{"compound": "SnSi2O6", "space_group": "C2", "system": "biaxially strained by +2.4% in the (010) plane, cell otherwise fixed", "method": "HSEsol", "calculated direct band gap [eV]": 5.113}